Formula  Space group  Case  Theory  Remark  Isotropic hyperfine coupling constant of ¹⁷⁷Hf [MHz]  Dipolar ¹⁷⁷Hf hyperfine coupling constant T (A∥ = a<sub>iso</sub> + 2T) [MHz]
baddeleyite-type HfO<sub>2</sub>  -  point defect Ti<sub>i</sub>, charge +1, spin 1/2, about Ci symmetry, nucleus: Hf with 7 O at 2.03 to 2.25 Å, 4.95 Å from the atom with the most spin, mean of 2 alike  PBEsol on HSE06 geometries  hardly checked against measurements for such a metal; the isotropic part lacks core polarization  5.99  0.45
HfZrO4  Pc  vacancy of Hf, polar orthorhombic phase, Hf and Zr in alternate (001) planes, charge -3, spin 1/2, about C1 symmetry, nucleus: Hf with 7 O at 2.02 to 2.24 Å, 2.11 Å from the atom with the most spin  r2SCAN on HSE06 geometries  this charge is never the stable one; the isotropic part lacks core polarization  -20.1  1.11
zircon-type HfSiO<sub>4</sub>  -  point defect V<sub>O</sub>, charge -1, spin 1/2, about Cs symmetry, nucleus: Hf with 7 O at 2.14 to 2.76 Å, with the most spin  DD-PBE0 on HSE06 geometries  hardly checked against measurements for such a metal; this charge is never the stable one; the orbital term is left out, and may be large; the isotropic part lacks core polarization  -52.4  -9.24